Relaxed structures from a DFT study of In on Al's site near the interface of Al2O3 on As-terminated In0.5Ga0.5As(001)

They can include metastable forms and reference structures, such as a clean host or a free molecule. Learned potentials proposed many of the starting structures, and made any amorphous part.

A periodic cell (Al115As112Ga48H8In49O162), relaxed in HSE06:
494
Lattice="11.849 11.7451 0 -11.849 11.7451 0 -0.5169 -0.4714 31.2563" pbc="T T T"
As 4.18 4.74 0.181
As -10.91 12.48 0.227
As 0.924 12.462 0.234
As -3.897 13.846 0.197
As 4.16 16.471 0.226
As -3.732 7.731 0.275
As 7.954 13.802 0.265
As -3.734 19.464 0.274
As -1.214 4.82 0.389
H 5.273 5.778 0.385
As -1.208 16.584 0.409
H 5.26 17.502 0.425
As 0.65 6.488 0.467
As 0.668 18.24 0.516
As 3.46 9.347 0.634
As -8.383 9.36 0.644
As -2.25 9.687 0.637
As 9.592 9.675 0.651
In -6.056 8.72 1.543
In 5.792 8.709 1.533
In -0.05 14.498 1.548
In -0.052 2.749 1.554
Ga -9.184 11.485 1.613
Ga 2.659 11.47 1.61
In -6.109 14.692 1.623
Ga -3.326 11.756 1.719
In 5.724 14.684 1.671
Ga 8.522 11.732 1.754
Ga 2.624 5.722 1.864
Ga -2.846 5.92 1.866
In -0.149 8.597 1.859
Ga 2.624 17.46 1.912
Ga -2.852 17.671 1.881
In -0.155 20.353 1.879
As -7.718 13.077 2.993
As 4.118 13.057 3.01
As -4.472 4.398 3.114
As -1.772 13.138 3.095
As 10.084 13.126 3.106
As -4.478 16.144 3.108
As 4.18 7.193 3.162
As -4.601 10.178 3.191
As 7.235 10.161 3.203
As 4.185 18.944 3.176
As 1.421 4.117 3.269
As 1.387 10.12 3.289
As 1.412 15.848 3.291
As 1.391 21.876 3.293
As -1.704 7.286 3.5
As -1.708 19.035 3.514
In -0.272 11.609 4.638
In -6.197 11.667 4.618
In 5.65 11.658 4.632
Ga -3.168 14.571 4.577
Ga 8.686 14.562 4.581
In -0.13 5.635 4.748
In 5.704 5.716 4.669
Ga 2.796 8.628 4.669
In 11.583 11.609 4.654
Ga -9 14.471 4.661
Ga 2.845 14.46 4.677
In 5.706 17.459 4.674
Ga 2.797 20.382 4.673
Ga -3.202 8.748 4.752
Ga 8.641 8.748 4.764
In -0.133 17.383 4.758
As -1.824 4.228 6.147
As -4.569 7.212 6.143
As -7.728 10.163 6.126
As 4.119 10.15 6.132
As -10.433 13.029 6.106
As 1.41 13.017 6.11
As -4.538 13.096 6.072
As 7.312 13.09 6.079
As 4.167 4.21 6.152
As 1.44 7.169 6.16
As -1.814 10.183 6.187
As 10.035 10.182 6.197
As 4.17 15.949 6.155
As -1.827 15.976 6.151
As 1.444 18.917 6.162
As -4.576 18.959 6.151
In -0.181 2.762 7.571
Ga -3.188 5.736 7.596
Ga 2.782 5.693 7.598
In -6.135 8.699 7.604
In -0.195 8.651 7.592
In 5.708 8.694 7.623
Ga -9.098 11.587 7.621
Ga 2.749 11.575 7.623
Ga 8.663 11.647 7.607
Ga -3.186 11.653 7.595
In -6.094 14.515 7.626
In -0.177 14.511 7.57
In 5.756 14.51 7.633
Ga 2.791 17.441 7.599
Ga -3.184 17.494 7.597
In -0.188 20.399 7.596
As 1.4 15.992 9.049
As 4.145 18.925 9.046
As 1.388 4.25 9.052
As -4.528 4.262 9.1
As -1.83 7.21 9.061
As 4.123 7.178 9.057
As -10.456 10.119 9.095
As 1.388 10.112 9.092
As -4.535 10.171 9.061
As 7.318 10.164 9.08
As 4.136 13.046 9.089
As -7.714 13.057 9.088
As -1.787 13.076 9.053
As 10.062 13.071 9.065
As -4.532 16.026 9.087
As -1.808 18.951 9.075
Ga -3.142 2.781 10.536
Ga 2.757 2.797 10.523
In -0.269 5.682 10.493
Ga 2.748 8.606 10.533
Ga -3.184 8.705 10.542
Ga 8.689 8.704 10.55
In -0.21 11.602 10.537
In 11.639 11.602 10.549
Ga 2.765 14.538 10.527
Ga -3.13 14.557 10.505
In -0.224 17.439 10.509
Ga 2.787 20.371 10.517
In 5.685 5.727 10.552
In -6.102 11.611 10.568
In 5.736 11.599 10.582
In 5.697 17.472 10.556
As 1.404 18.878 11.949
As 1.366 1.377 11.992
As -1.796 4.205 12.033
As 4.104 4.245 12.041
As -4.565 7.22 11.995
As 1.297 7.155 11.953
As -7.668 10.073 11.978
As 4.161 10.051 11.979
As -1.813 10.175 12.023
As -4.493 13.139 11.994
As 1.366 13.117 11.983
As 7.353 13.088 12.04
As -1.761 15.943 12.023
As 4.133 15.969 12.037
As -4.561 18.961 11.99
As 10.063 10.151 12.059
Ga -9.039 11.618 13.307
Ga 2.77 11.581 13.304
Ga -3.226 5.691 13.399
Ga 2.592 5.655 13.419
Ga -3.187 17.448 13.354
In -0.105 20.398 13.416
In -0.257 8.631 13.457
Ga -3.11 11.736 13.49
Ga 8.722 11.663 13.545
In -6.065 14.574 13.51
In 5.777 14.552 13.539
Ga 2.695 17.399 13.47
In -0.217 2.77 13.582
In 5.73 8.63 13.557
In -6.098 8.664 13.567
In -0.173 14.529 13.601
As 3.865 7.194 14.819
As -10.408 10.255 14.789
As 1.318 10.255 14.751
As 4.158 12.945 14.79
As -7.695 13.026 14.818
As -1.729 18.798 14.778
As -1.925 7.136 14.856
As -4.474 10.294 14.894
As 4.019 18.884 14.893
As -4.576 4.395 15.037
As 7.372 10.161 15.008
As -4.491 16.121 15.011
As 1.317 4.259 15.114
As 1.427 15.958 15.113
As -1.764 1.335 15.154
As -1.75 13.111 15.15
Ga -2.662 20.616 16.057
In 5.442 5.716 16.205
Ga -8.957 8.887 16.237
Ga 2.682 8.889 16.24
Ga -3.117 8.777 16.294
In -6.199 11.597 16.421
Ga 2.81 14.24 16.408
Ga -9.12 14.323 16.37
Ga -3.231 2.91 16.49
In -0.418 5.757 16.49
In 5.541 11.487 16.467
In -0.225 17.5 16.497
In 5.494 17.481 16.543
In -0.138 11.51 16.593
In -11.895 11.569 16.556
Ga -3.129 14.692 16.554
As -5.293 7.982 17.509
As 0.636 7.963 17.47
As 0.812 19.733 17.46
As 6.1 7.932 17.642
As 2.092 12.276 17.739
As 4.585 15.288 17.717
As -7.17 9.608 17.844
H 8.393 12.036 17.764
H -3.433 12.131 17.817
As -9.721 12.376 17.768
As 7.274 13.061 17.805
As -7.303 15.336 17.751
As -1.275 9.472 17.895
As 4.34 9.648 17.909
As -4.54 13.169 17.866
As -1.115 21.227 17.862
As -1.967 4.479 18.234
As -1.769 16.272 18.255
H 1.016 7.725 18.917
H 1.117 19.469 18.919
In 5.059 6.046 19.237
Al 2.795 3.882 19.366
Al 3.051 15.694 19.436
O 1.21 4.606 19.69
O -2.213 11.523 19.744
O 9.642 11.474 19.745
O -4.744 17.739 19.729
O -4.99 5.929 19.824
O 1.451 16.414 19.766
Al -0.304 3.698 19.861
Al -4.937 7.882 19.912
Al -0.109 15.485 19.884
O -0.048 1.932 19.958
Al -3.247 5.725 19.983
Al 6.983 7.835 20.026
Al 1.592 12.774 20.047
O 0.032 13.703 19.958
Al -3.066 17.527 20.009
Al -10.303 12.807 20.077
O 6.991 9.634 20.155
O -4.906 9.663 20.176
Al 7.443 13.47 20.241
O 3.547 5.181 20.342
O 4.595 12.06 20.337
O -7.273 12.157 20.334
Al -4.362 13.563 20.348
O -3.083 7.498 20.396
O -2.95 19.309 20.432
Al -1.463 1.029 20.536
O -2.733 2.316 20.545
Al -3.492 10.697 20.51
Al 8.374 10.665 20.542
Al -1.418 12.814 20.504
O -2.657 14.122 20.525
O 2.793 14.19 20.508
O -9.125 14.217 20.584
O 3.844 16.919 20.556
Al 5.686 10.797 20.721
Al -6.182 10.884 20.678
O 6.07 14.515 20.734
O -5.77 14.609 20.727
Al 4.486 13.663 20.802
Al -7.36 13.772 20.78
Al -6.373 5.779 20.89
Al 2.024 5.851 20.981
O 5.459 7.557 20.966
O -4.677 11.937 20.997
O 7.177 11.895 21.024
Al 2.164 17.59 21.048
O -6.384 7.546 21.104
O -10.712 11.625 21.271
O 1.161 11.619 21.273
O 2.605 7.511 21.413
O 2.661 19.274 21.408
O -0.754 3.849 21.609
O -3.132 4.964 21.607
O 0.325 6.407 21.587
O -0.639 15.614 21.608
O -3.023 16.755 21.632
O 0.427 18.141 21.619
Al -2.002 8.251 21.657
Al -1.952 20.031 21.729
O -0.307 8.895 21.838
O -2.709 9.879 21.866
O 9.167 9.901 21.922
O -0.26 20.658 21.857
Al -2.541 3.325 22.037
Al 4.2 8.223 21.974
Al -7.698 8.347 22.023
O -7.108 10.062 22.018
Al -2.472 15.104 22.031
O 4.763 10.004 22.057
O -1.344 0.754 22.31
O -1.312 12.49 22.275
O -5.622 5.136 22.411
Al 1.082 7.854 22.399
Al -11.175 10.42 22.386
Al 0.647 10.403 22.365
Al 1.119 19.612 22.392
O 1.932 4.778 22.457
O 4.376 14.407 22.508
O -7.457 14.478 22.501
Al 6.151 15.08 22.476
Al -5.662 15.181 22.457
O 2.038 16.54 22.525
Al 0.145 5.002 22.619
O -4.052 14.292 22.567
O 7.77 14.31 22.659
Al 0.233 16.743 22.655
Al 2.709 3.274 22.809
Al -3.937 5.904 22.932
Al 2.748 15.012 22.894
O -5.401 16.839 22.949
O -2.585 7.176 22.983
O -9.878 9.416 23.026
Al -3.811 17.663 23
O -2.504 18.963 23.05
O 1.9 9.398 23.066
Al -2.121 10.856 23.217
Al -0.438 1.877 23.349
O 1.241 2.452 23.322
Al 9.75 10.868 23.274
Al -0.398 13.591 23.328
O 1.271 14.204 23.345
Al -7.064 10.979 23.59
Al 4.79 10.96 23.602
O -1.776 3 23.697
O -7.739 7.743 23.728
O 4.13 7.723 23.714
O -5.976 12.46 23.71
O -1.708 14.739 23.672
O -0.451 10.722 23.817
O 5.89 12.505 23.751
O -0.41 22.495 23.838
O -3.401 11.779 23.971
O 8.478 11.79 24.044
Al -4.406 13.249 23.977
Al 7.47 13.235 24.029
O 1.246 7.261 24.082
O -8.325 12.272 24.119
O 3.546 12.257 24.149
O 1.248 19.082 24.102
O -4.766 7.064 24.234
O -0.425 5.172 24.316
O -5.67 14.771 24.342
O 6.095 14.91 24.325
O -4.685 18.872 24.348
O -3.55 4.863 24.395
O -5.728 9.995 24.377
O 6.147 10.042 24.402
Al -7.205 13.676 24.422
O -0.332 16.908 24.352
Al 2.602 8.547 24.547
O -2.814 9.458 24.515
Al 4.651 13.668 24.481
O -3.376 16.647 24.455
O 3.222 3.327 24.626
Al -3.053 7.738 24.615
Al -9.255 8.595 24.57
O 9.091 9.487 24.561
O 3.252 15.054 24.677
Al -2.998 19.503 24.691
Al -6.454 7.203 24.797
Al 5.43 7.184 24.78
Al -1.904 4.3 24.911
O -8.081 9.989 24.864
O 3.771 9.962 24.866
Al -4.152 10.475 24.942
Al -1.812 16.009 24.926
Al -5.166 16.43 24.86
O -0.028 1.421 25.021
Al 7.727 10.463 24.99
O 0.002 13.117 24.997
Al -5.183 4.637 25.118
Al 1.525 2.411 25.22
O 5.101 5.493 25.265
Al 0.821 6.06 25.327
Al 1.526 14.107 25.258
O 5.11 17.243 25.285
Al 0.826 17.895 25.348
Al -0.126 11.438 25.392
Al -11.961 11.484 25.417
Al 3.03 11.433 25.693
Al -8.822 11.473 25.679
Al 3.628 4.642 25.81
O -3.925 13.392 25.779
O 7.901 13.426 25.824
O -2.286 6.998 25.95
O -10.479 10.756 25.949
Al 3.608 16.376 25.859
O 2.475 5.901 25.953
Al 5.331 9.844 26.005
Al -6.527 9.858 26.004
O 1.359 10.743 25.953
O 2.474 17.652 25.967
O -2.195 18.794 26.009
O 0.973 3.711 26.235
O -6.522 8.099 26.331
O 5.318 8.096 26.317
O 2.218 8.429 26.304
O 2.482 13.032 26.313
O -9.396 13.067 26.287
O -6.921 13.728 26.251
O 4.959 13.706 26.292
O 1.002 15.387 26.293
O 2.244 20.197 26.325
O -1.992 3.469 26.462
O -1.512 11.782 26.48
O 10.343 11.808 26.506
O -1.925 15.156 26.46
Al -2.316 1.682 26.615
O 7.13 10.238 26.622
O -4.741 10.267 26.586
Al -2.326 13.394 26.599
Al -5.281 14.161 26.639
O -5.014 15.911 26.604
Al 6.567 14.084 26.786
O 6.809 15.847 26.766
O 0.293 6.693 26.913
O -7.434 11.124 26.883
O 4.431 11.103 26.893
O 0.337 18.476 26.962
Al -1.257 7.551 27.226
O -0.701 9.247 27.261
Al 1.14 9.543 27.336
Al -1.221 19.329 27.313
O -0.665 21.022 27.321
O 3.497 3.869 27.445
Al 1.166 21.326 27.361
Al 2.163 6.982 27.465
Al -8.333 13.8 27.521
O 3.537 15.596 27.483
Al 2.17 18.758 27.49
Al 3.515 13.773 27.565
Al 1.137 3.682 27.972
Al 5.227 7.626 28.04
Al -1.217 10.822 27.987
Al 10.66 10.856 28.018
Al 1.115 15.377 28.021
Al -6.631 7.623 28.064
O 3.855 6.54 28.244
Al -4.163 10.035 28.249
Al -5.066 16.619 28.21
Al -2.14 3.719 28.32
Al 7.723 10.017 28.279
O -4.938 13.813 28.322
Al -2.143 15.441 28.289
O 3.84 18.275 28.267
O -2.457 1.944 28.385
Al -5.086 4.843 28.366
O -5.259 6.576 28.439
O 6.622 6.605 28.401
O -3.479 8.477 28.396
O 8.452 8.474 28.423
O 0.469 11.11 28.392
O -11.346 11.163 28.387
O -2.465 13.668 28.372
O 6.918 13.777 28.449
O 1.871 2.154 28.622
O 1.793 8.444 28.65
Al -7.081 11.266 28.638
O -0.475 4.124 28.673
O 1.703 5.317 28.695
O -2.801 11.123 28.699
O 9.075 11.127 28.737
Al 4.774 11.208 28.655
O 1.876 13.857 28.651
O -0.489 15.833 28.709
O -3.373 16.658 28.701
O 1.701 17.001 28.749
O 1.82 20.223 28.669
O -3.378 4.92 28.762
O -1.514 6.775 28.821
O -7.115 9.168 28.793
O 4.727 9.16 28.795
O -7.378 13.118 28.89
O 4.477 13.073 28.921
O -1.484 18.496 28.876
Al 3.657 4.905 28.954
O -5.293 11.212 28.99
O 6.573 11.173 29.024
Al 3.616 16.637 28.998
Al -3.413 6.867 29.094
Al -3.861 12.581 29.139
O -6.389 15.885 29.137
Al -3.398 18.59 29.089
O 2.995 11.034 29.194
O -8.835 11.069 29.208
Al 8.014 12.553 29.217
O 5.44 15.839 29.245
Al -0.066 5.764 29.296
Al -10.264 12.235 29.359
Al 1.563 12.181 29.359
Al -0.071 17.458 29.365
Al -8.749 9.306 29.596
Al 3.075 9.271 29.577
Al -6.134 14.15 29.611
Al 5.684 14.097 29.714
H -2.371 9.426 30.458
H -2.371 21.169 30.476

A periodic cell (Al115As112Ga48H8In49O162, charge -1, net moment 1 μB), relaxed in HSE06:
494
Lattice="11.849 11.7451 0 -11.849 11.7451 0 -0.5169 -0.4714 31.2563" pbc="T T T"
As 4.196 4.755 0.165
As -10.883 12.511 0.236
As 0.929 12.468 0.242
As 7.957 13.777 0.248
As -3.871 13.909 0.174
As 4.186 16.471 0.223
As -3.722 19.509 0.247
As -3.728 7.731 0.295
As -1.204 16.574 0.318
As 0.669 18.245 0.317
As -1.204 4.819 0.389
H 5.283 5.798 0.378
H 5.283 17.503 0.438
As 0.653 6.493 0.451
As 3.465 9.358 0.638
As -2.243 9.691 0.648
As 9.629 9.692 0.645
As -8.352 9.393 0.668
In 5.796 8.729 1.535
In -0.052 14.525 1.527
In -0.043 2.762 1.574
In -6.043 8.724 1.578
Ga -9.171 11.503 1.635
Ga 2.662 11.481 1.619
In -6.092 14.705 1.61
Ga -3.311 11.779 1.705
In 5.731 14.69 1.668
Ga 2.631 5.731 1.85
Ga 8.541 11.731 1.757
Ga 2.581 17.495 1.822
Ga -2.811 17.658 1.829
In -0.091 20.298 1.802
Ga -2.836 5.921 1.871
In -0.144 8.594 1.865
As -7.701 13.093 3
As 4.126 13.065 3.014
As -4.462 4.394 3.118
As 10.092 13.129 3.117
As -1.763 13.156 3.088
As -4.462 16.16 3.092
As 4.187 7.198 3.16
As -4.581 10.199 3.196
As 7.248 10.167 3.205
As 4.167 18.932 3.156
As 1.436 4.132 3.276
As 1.39 10.122 3.294
As 1.414 15.882 3.256
As 1.383 21.863 3.275
As -1.697 7.286 3.511
As -1.688 19.043 3.465
In -0.272 11.618 4.637
In -6.188 11.672 4.626
In 5.655 11.661 4.636
Ga -3.164 14.582 4.574
Ga 8.691 14.563 4.592
In 5.716 5.718 4.664
Ga 2.801 8.63 4.673
Ga 8.662 8.738 4.75
In 11.589 11.596 4.652
Ga -8.988 14.479 4.669
Ga 2.837 14.484 4.658
In -0.135 17.393 4.742
In 5.698 17.46 4.664
Ga 2.799 20.381 4.662
In -0.121 5.639 4.762
Ga -3.197 8.755 4.758
As -4.574 7.215 6.141
As -7.724 10.158 6.124
As 4.124 10.151 6.137
As -10.426 13.025 6.104
As 1.41 13.032 6.103
As -4.529 13.103 6.078
As 7.315 13.09 6.088
As -1.82 15.983 6.149
As -4.562 18.958 6.147
As -1.817 4.23 6.157
As 4.18 4.215 6.159
As 1.448 7.173 6.172
As -1.808 10.189 6.194
As 10.039 10.174 6.199
As 4.165 15.953 6.156
As 1.444 18.918 6.159
In -0.175 2.756 7.578
Ga -3.188 5.743 7.601
Ga 2.791 5.692 7.609
In -6.14 8.694 7.619
In -0.193 8.655 7.603
In 5.716 8.689 7.624
Ga -9.092 11.58 7.624
Ga 2.748 11.582 7.623
Ga 8.664 11.639 7.613
Ga -3.182 11.655 7.608
In -6.088 14.513 7.639
In -0.18 14.513 7.578
In 5.749 14.511 7.638
Ga 2.783 17.44 7.607
Ga -3.179 17.49 7.606
In -0.187 20.391 7.606
As 1.395 4.244 9.06
As -4.537 4.273 9.099
As -1.822 7.208 9.075
As 4.133 7.174 9.068
As -10.454 10.113 9.1
As 1.391 10.115 9.101
As -4.529 10.165 9.073
As 7.319 10.156 9.088
As -7.708 13.047 9.096
As 4.131 13.046 9.098
As -1.785 13.077 9.07
As 10.062 13.067 9.069
As -4.526 16.021 9.101
As 1.393 15.992 9.065
As -1.807 18.943 9.088
As 4.13 18.923 9.063
Ga -3.149 2.788 10.53
Ga 2.76 2.786 10.534
In -0.251 5.685 10.513
Ga 2.754 8.604 10.543
Ga 2.757 14.534 10.544
Ga -3.131 14.552 10.535
In -0.233 17.432 10.542
Ga 2.763 20.355 10.548
In 5.691 5.72 10.571
Ga -3.178 8.699 10.565
Ga 8.684 8.69 10.567
In -6.1 11.599 10.587
In -0.21 11.599 10.556
In 5.734 11.593 10.589
In 11.64 11.592 10.554
In 5.687 17.472 10.575
As 1.365 1.367 12.001
As -1.804 4.209 12.032
As 1.329 7.141 11.984
As -4.575 7.221 12.016
As 4.162 10.044 11.991
As -7.671 10.053 11.989
As -4.49 13.12 12.018
As 1.361 13.11 12.009
As 7.344 13.102 12.03
As -4.555 18.941 12.015
As 1.363 18.885 12.001
As 4.115 4.222 12.053
As 10.061 10.147 12.058
As -1.797 10.159 12.05
As -1.772 15.94 12.06
As 4.113 15.973 12.054
Ga -9.056 11.585 13.315
Ga 2.771 11.57 13.325
Ga -3.231 5.69 13.413
Ga -3.196 17.435 13.423
Ga 2.631 5.636 13.458
In -0.227 8.62 13.49
Ga -3.103 11.716 13.521
Ga 8.725 11.675 13.524
In 5.762 14.548 13.544
In -6.068 14.551 13.54
Ga 2.668 17.393 13.504
In -0.185 20.379 13.492
In -0.229 2.769 13.578
In 5.736 8.625 13.57
In -6.116 8.652 13.607
In -0.181 14.521 13.636
As -10.432 10.24 14.798
As 1.383 10.207 14.8
As -7.7 12.982 14.828
As 4.142 12.951 14.811
As -1.916 7.125 14.872
As 3.947 7.13 14.877
As -4.479 10.28 14.924
As -1.838 18.841 14.874
As 3.989 18.876 14.93
As -4.598 4.396 15.043
As 7.371 10.195 14.955
As -1.78 1.345 15.147
As 1.31 4.239 15.123
As -4.504 16.072 15.057
As -1.74 13.077 15.181
As 1.391 15.969 15.158
Ga -3.11 8.762 16.318
Ga 2.784 8.829 16.28
Ga -9.022 8.865 16.285
Ga -9.19 14.234 16.346
Ga -2.967 20.507 16.297
In 5.483 5.665 16.363
In 5.567 11.47 16.426
Ga 2.785 14.233 16.435
Ga -3.255 2.907 16.489
In -0.414 5.746 16.515
In -11.967 11.517 16.549
In -6.2 11.585 16.47
In -0.309 17.5 16.539
In -0.104 11.479 16.609
Ga -3.126 14.652 16.604
In 5.477 17.472 16.571
As 0.685 7.939 17.491
As -5.304 7.97 17.533
As 0.731 19.74 17.502
As 6.5 7.844 17.621
H 8.381 12.039 17.75
As 2.122 12.249 17.766
As -9.772 12.324 17.778
As 7.257 13.054 17.804
As -7.399 15.263 17.766
As 4.549 15.283 17.762
As -1.241 9.441 17.91
As 4.583 9.512 17.882
As -7.198 9.586 17.864
H -3.445 12.094 17.875
As -4.543 13.141 17.93
As -1.189 21.252 17.905
As -2.008 4.479 18.24
As -1.857 16.256 18.271
H 1.032 7.682 18.943
H 1.04 19.478 18.957
Al 2.705 3.877 19.375
Al 3.007 15.738 19.462
In 5.307 5.577 19.574
O 1.113 4.592 19.695
O 9.54 11.51 19.743
O -2.179 11.478 19.78
O 1.418 16.457 19.807
Al -0.38 3.658 19.872
O -5.012 5.924 19.857
Al -4.952 7.88 19.94
Al -0.135 15.503 19.918
O -0.085 1.897 19.954
Al -3.271 5.713 20.015
O 0.041 13.713 19.963
Al 6.549 7.996 20.09
Al -10.326 12.798 20.092
Al 1.597 12.786 20.061
Al -2.799 17.769 20.124
O -4.912 9.665 20.181
O 6.904 9.694 20.233
Al 7.434 13.46 20.24
O -1.761 19.115 20.161
O -7.279 12.145 20.338
O 4.578 12.134 20.286
O 3.427 5.138 20.384
O -3.105 7.489 20.42
Al -4.339 13.572 20.447
Al -1.505 1.016 20.55
Al -3.494 10.691 20.528
Al -1.387 12.787 20.518
O -2.615 14.085 20.531
O 2.764 14.228 20.548
O -2.756 2.321 20.564
Al 8.348 10.655 20.604
O -9.171 14.212 20.604
O 3.832 16.937 20.582
Al -6.177 10.888 20.707
O 6.094 14.545 20.744
O -5.798 14.609 20.707
O 5.035 7.627 20.819
Al 5.63 10.883 20.759
Al 4.487 13.738 20.758
Al -7.392 13.765 20.752
Al -6.386 5.787 20.934
O -4.246 18.606 20.883
Al 1.905 5.837 20.977
O -4.673 11.927 21.031
O 7.154 11.916 21.088
Al 2.162 17.61 21.115
O -6.371 7.554 21.162
O 1.156 11.604 21.264
O -10.632 11.661 21.346
O 2.403 7.503 21.405
O -2.997 16.667 21.53
O 2.7 19.281 21.486
O -0.791 3.788 21.632
O -3.145 4.953 21.642
O 0.174 6.379 21.63
Al -1.687 19.972 21.629
Al -2.038 8.241 21.683
O -0.595 15.603 21.666
O 0.489 18.169 21.753
O -0.358 8.907 21.874
O 9.258 9.811 21.851
O -2.742 9.87 21.899
O -0.105 20.731 21.942
Al 3.926 8.317 21.959
O 4.651 10.069 22.042
Al -2.455 15.096 22.024
Al -2.569 3.302 22.067
Al -7.677 8.366 22.094
O -7.078 10.074 22.066
O -1.336 0.722 22.306
O -1.298 12.493 22.3
O -5.631 5.133 22.449
Al 0.958 7.813 22.449
Al 0.641 10.398 22.366
Al -5.684 15.165 22.44
O 1.847 4.782 22.474
Al -11.064 10.455 22.463
O -4.074 14.252 22.492
O 4.385 14.394 22.502
O -7.479 14.468 22.486
Al 6.148 15.07 22.505
Al 1.19 19.636 22.499
Al 0.066 4.965 22.646
O 2.061 16.518 22.566
Al -3.936 17.823 22.598
O 7.756 14.285 22.7
Al 0.259 16.746 22.725
Al 2.678 3.283 22.759
O -5.448 16.842 22.821
Al 2.747 14.972 22.885
O -2.442 18.946 22.91
Al -3.951 5.899 22.966
O -2.613 7.176 23.014
O 1.893 9.364 23.05
O -9.769 9.442 23.108
Al -2.116 10.852 23.23
O 1.234 2.443 23.318
Al 9.79 10.735 23.27
Al -0.443 1.846 23.351
Al -0.42 13.627 23.354
O 1.271 14.174 23.37
Al -7.04 10.995 23.631
Al 4.747 10.967 23.607
O -1.795 2.956 23.723
O 4.042 7.744 23.679
O -5.967 12.49 23.71
O -1.752 14.757 23.691
O -7.724 7.756 23.799
O -0.44 10.727 23.831
O 5.883 12.48 23.784
O -0.371 22.511 23.877
O 8.48 11.681 23.993
O -3.385 11.791 23.986
Al 7.499 13.138 24.013
Al -4.391 13.262 23.959
O 1.161 7.259 24.137
O -8.308 12.275 24.143
O 7.125 7.178 24.211
O 3.529 12.269 24.159
O 1.23 19.151 24.23
O -0.479 5.147 24.344
O -4.774 7.057 24.279
O 6.106 9.99 24.349
O -5.647 14.816 24.303
O 6.053 14.919 24.343
O -3.39 16.774 24.32
O -3.57 4.847 24.419
O -5.702 10.034 24.426
Al -7.204 13.708 24.398
O -0.314 16.921 24.416
O 9.106 9.386 24.506
O -2.805 9.468 24.544
Al 4.653 13.668 24.497
Al -2.956 19.366 24.549
O 3.214 3.356 24.596
Al -3.071 7.75 24.644
Al 2.552 8.534 24.566
Al 5.404 7.238 24.69
Al -9.22 8.617 24.655
O 3.25 15.041 24.684
Al -5.136 16.533 24.729
Al -1.941 4.258 24.926
Al -6.449 7.204 24.861
O -8.044 10.005 24.942
O 3.737 9.965 24.864
Al 7.718 10.338 24.904
Al -1.88 16.104 24.888
O -0.01 1.441 25.041
Al -4.124 10.504 24.986
O -0.036 13.154 25.036
Al -5.215 4.632 25.134
Al 1.535 2.448 25.202
O 5.097 5.538 25.167
Al 1.534 14.105 25.273
O 5.085 17.25 25.335
Al 0.801 5.986 25.362
Al -11.924 11.504 25.445
Al -0.138 11.461 25.4
Al 0.759 17.958 25.474
Al 3.019 11.434 25.704
Al -8.797 11.503 25.713
O -3.903 13.447 25.746
Al 3.649 4.684 25.762
O 7.926 13.388 25.796
O 2.484 5.932 25.943
Al 3.559 16.377 25.869
O -2.075 18.779 25.909
O -2.314 7.026 25.991
Al 5.315 9.839 25.971
O -10.446 10.769 25.994
O 1.343 10.756 25.961
O 2.437 17.67 26.03
Al -6.497 9.891 26.057
O 0.979 3.777 26.208
O -6.901 13.787 26.223
O 5.295 8.095 26.274
O 2.194 8.448 26.325
O 2.483 13.025 26.336
O -9.383 13.111 26.284
O 4.973 13.666 26.3
O 1.06 15.379 26.328
O -6.486 8.125 26.377
O -1.955 15.237 26.428
O 2.258 20.199 26.399
O -1.994 3.451 26.486
O -1.53 11.796 26.482
O 10.378 11.819 26.524
O -5.011 16.007 26.522
Al -2.307 1.671 26.62
O 7.137 10.197 26.554
O -4.717 10.306 26.63
Al -2.291 13.456 26.554
Al -5.256 14.253 26.574
Al 6.588 14.056 26.758
O 6.83 15.819 26.769
O 0.285 6.669 26.948
O 4.438 11.09 26.882
O -7.404 11.184 26.919
Al -1.251 7.561 27.235
O 0.313 18.459 27.204
O -0.711 9.26 27.283
O 3.508 3.912 27.409
Al 1.127 9.565 27.356
Al -1.476 19.487 27.372
O -0.645 21.063 27.351
Al 1.186 21.332 27.413
Al 2.157 6.995 27.464
Al -8.301 13.851 27.494
O 3.598 15.581 27.482
Al 3.544 13.761 27.568
Al 2.242 18.773 27.561
Al 1.152 3.71 27.956
Al 5.206 7.648 28
Al -1.224 10.85 27.992
Al 10.711 10.904 28.044
Al -6.574 7.641 28.105
Al 1.15 15.366 28.052
Al -5.069 16.682 28.137
O 3.852 6.563 28.231
Al 7.785 9.988 28.182
O -3.237 20.18 28.196
Al -2.125 3.695 28.345
Al -4.167 10.085 28.304
O -2.429 13.717 28.337
O -4.911 13.894 28.27
Al -2.129 15.501 28.264
O 3.901 18.285 28.305
O -2.433 1.913 28.399
Al -5.053 4.82 28.366
O -5.221 6.554 28.445
O 6.635 6.678 28.373
O 0.466 11.127 28.398
O -11.299 11.189 28.421
O 6.94 13.725 28.419
O -3.534 8.514 28.477
O 1.891 2.192 28.613
Al 4.791 11.175 28.64
O -0.466 15.911 28.635
O -0.461 4.136 28.663
O 1.718 5.332 28.689
O 1.777 8.447 28.665
O 9.1 11.092 28.726
O -2.792 11.168 28.725
Al -7.053 11.357 28.661
O 1.907 13.854 28.68
O -3.395 16.691 28.671
O 1.795 16.976 28.738
O 1.872 20.256 28.732
O -3.354 4.897 28.781
O -1.53 6.799 28.83
O -7.061 9.19 28.822
O 4.715 9.164 28.783
Al 3.665 4.927 28.933
O 4.504 13.04 28.923
O -7.353 13.197 28.881
O -1.563 18.523 28.881
O 6.613 11.103 28.972
O -5.279 11.296 29.013
Al 3.666 16.622 28.995
Al -0.005 17.618 29.012
Al -3.418 6.879 29.109
Al -3.831 12.659 29.105
O -6.377 15.954 29.092
Al -3.408 18.593 29.091
O 2.996 11.027 29.182
Al 8.021 12.507 29.208
Al -0.064 5.788 29.267
O -8.781 11.121 29.253
O 5.485 15.81 29.255
Al 1.575 12.181 29.369
Al -10.221 12.28 29.38
Al 3.067 9.271 29.581
Al -8.684 9.351 29.63
Al -6.093 14.227 29.574
Al 5.72 14.065 29.696
H -2.357 9.416 30.469
H 9.482 9.478 30.467
